Task: estimate the HSE06 result for Br2F2PbSr [P4mm, #99].
Answer: magnetic moment 0.00 μB per atom

Q: What does r²SCAN give for Mg2BiN (magnesium bismuth nitride) [P63/mmc, #194]?
A: The magnetic moment is 0.00 μB per atom.